First-principles data

According to PBEsol, Ta4Nb3W (space group P4/mmm) has a K0 of 210 GPa.
According to PET-MAD-S 1.6 (machine-learned potential), Cd2HgSSe2 (space group Cmc21) has a K0 of 51 GPa.
At the PET-OMAD-S (machine-learned potential) level, ZnInAl3 (space group Cm) (remark: doubtful) shows a K0 of 61 GPa.
According to PBEsol, In7P2As2Sb3 (space group R3m, #160) has a K0 of 51 GPa.